optB86b-vdW predicts that GaHfSb₂Zr₅ (Amm2) (remark: doubtful: it includes the strain energy of another functional's geometry) has an energy relative to the composition-weighted average of Hf₆GaSb₂ and Zr₆GaSb₂ in their P-62m forms of -14.16 meV atom⁻¹.